DFT results

At the optB88-vdW level, Cd6S4TeSe (space group Cm) shows a computed bandgap energy of 0.00 eV.

According to optB86b-vdW, the (001) facet of rutile tin dioxide (space group P4_2/mnm, tetragonal) (6.5 Å thick) has a CBM depth below vacuum of 6.35 eV. As measured, SnO2 (P42/mnm) has an electron affinity of 4.8 eV.